Simulation summary

GGA-PBEsol run on rhombohedral CdInAsS (space group R3m) finished: incompressibility = 58 GPa
PET-OMat-S (machine-learned potential) run on tetragonal PtAl4Si (space group P4/mmm) finished: incompressibility = 91 GPa